Simulation summary

- BaTiO2S in Pm, no. 6: LDA polycrystalline transverse sound velocity 2.720 km s⁻¹, Debye temperature from elastic constants 350.4 K
- GeHfO4 in Cmmm, no. 65: revPBE polycrystalline transverse sound velocity 3.685 km s⁻¹, Debye temperature from elastic constants 539.0 K
- Mg3ZnO4 in Pm-3m, no. 221: LDA polycrystalline transverse sound velocity 5.103 km s⁻¹, Debye temperature from elastic constants 805.5 K
- SiGe in Pmma, no. 51: PBEsol polycrystalline transverse sound velocity 3.772 km s⁻¹, Debye temperature from elastic constants 447.4 K
- GeSi3O8 in P2/m, no. 10: PBE polycrystalline transverse sound velocity 6.143 km s⁻¹, Debye temperature from elastic constants 992.9 K
- Ta2I in C2/m, no. 12: PBEsol polycrystalline transverse sound velocity 2.108 km s⁻¹, Debye temperature from elastic constants 255.7 K
- Rb4HCl3 in Imma, no. 74: PET-OMat-S (machine-learned potential) polycrystalline transverse sound velocity 1.720 km s⁻¹, Debye temperature from elastic constants 172.6 K
- wurtzite LiBr in P63mc: PBE+D3(BJ) polycrystalline transverse sound velocity 1.373 km s⁻¹, Debye temperature from elastic constants 158.9 K [measured: LiBr (NaCl structure, Fm-3m): Debye temperature = 246.8 K (from elastic constants, zero pressure); LiBr (rock salt, Fm-3m): transverse speed of sound = 2.083 km/s (295 K, Hill average of single-crystal elastic constants, ultrasonic pulse)]